Compound	Space group	Theory	Calculated isolated monolayer bandgap [eV]
ClCs₂	P3̄m1	vdW-DF3-opt2	0.00